DFT results

[PW91] Pt2GeSi(100) slab in Pmn2_1, 5.4 Å film (remark: doubtful): electronic density of states near the Fermi level (within about 0.2 eV) = 0.452 states/eV per atom
[revPBE] RhTe2 in Pnnm, (100) surface, 10.8 Å film: electronic density of states near the Fermi level (within about 0.2 eV) = 0.807 states/eV per atom
[LDA] Hf2Au, (001) film, about 12 Å thick, with Zr for the outermost Hf: electronic density of states near the Fermi level (within about 0.2 eV) = 1.161 states/eV per atom
[LDA] fluorite-type nickel disilicide(110) slab, 3.8 Å film (remark: doubtful): electronic density of states near the Fermi level (within about 0.2 eV) = 0.307 states/eV per atom
[WC] FeB-type titanium monosilicide in Pnma: electronic density of states near the Fermi level (within about 0.2 eV) = 0.312 states/eV per atom
[r²SCAN] Ag3Pt(111) slab in Pm-3m, 9.3 Å film (remark: doubtful): electronic density of states near the Fermi level (within about 0.2 eV) = 0.345 states/eV per atom
[optB86b-vdW] TaWSi4(010) slab in Cmmm, 4.0 Å film: electronic density of states near the Fermi level (within about 0.2 eV) = 1.098 states/eV per atom
[GGA-PBE] orthorhombic platinum monogermanide: electronic density of states near the Fermi level (within about 0.2 eV) = 0.257 states/eV per atom